Computed values

[DFT-r2SCAN] Hf₂Mn₃Si (space group No. 194) (remark: the magnetic order is undecided): highest magnetic moment on any atom = 2.68 Bohr magnetons, volume magnetization μ_0M = 0.19 T, magnitude of the spin polarization at the Fermi level = 2 %, ferromagnetic stabilization energy relative to the lowest competing magnetic order = -58 meV per magnetic atom
[DFT-r2SCAN] La₂Zn₃Ga₅ (space group No. 72): bulk modulus K = 79 GPa
[DFT-r2SCAN] TbCoGe (space group No. 62): average volume per atom = 18 Å³ per atom
[DFT-r2SCAN] RbNi₂F₆ (space group No. 227): net spin moment = 0.3 μB per atom
[DFT-HSE06] AgPd₂F₅ (space group No. 12): calculated minimum direct energy gap = 2.42 eV, calculated band gap including spin-orbit coupling = 2.41 eV
[r2SCAN+rVV10] K2NiF4-type Sr₂ZrO₄: bulk modulus K = 132 GPa
[B3LYP] Ca₇PbZn₂₄O₃₂ (space group No. 1): calculated energy gap = 2.2 eV
[DFT-r2SCAN] SrPd₃Zn₂ (space group No. 191): calculated density = 8.16 g/cm3, decomposition energy ΔE_d (compound minus competing phases) = -35 meV/atom, E_coh per atom = 3.52 eV atom⁻¹, DOS(E_F) = 0.27 per eV per atom
[DFT-r2SCAN] BaPd3Ag2 (space group Cmmm): calculated density = 9.11 g/cm3, decomposition energy ΔE_d (compound minus competing phases) = 8 meV/atom, E_coh per atom = 3.71 eV atom⁻¹, DOS(E_F) = 0.24 per eV per atom
[DFT-r2SCAN] (103) La₂MoO₆ surface (space group No. 121): surface energy σ = 0.6 J m⁻²
[DFT-r2SCAN] (111) NaMgBO₃ surface (space group No. 15): surface energy σ = 1.0 J m⁻²
[DFT-r2SCAN] LiHgPS₄ (space group No. 82): conduction-band effective mass = 0.55 m₀
[DFT-r2SCAN] La₂Rh₃Ge (space group No. 166): bulk modulus K = 128 GPa
[DFT-r2SCAN] Ta₁₂Al₈CN₃ (space group No. 155), spin polarisation off: calculated density = 11.73 g/cm3, E_coh per atom = 6.77 eV atom⁻¹, DOS(E_F) = 0.47 per eV per atom
[DFT-r2SCAN] TiMo₂AlC₂ MAX phase: net spin moment = 0.0 μB per atom
[BEEF-vdW, on RPBE's structures] MnP-type PtGe (space group Pnma), (210) surface, slab: large: E_ads of CO (BEEF-vdW) = -0.98 eV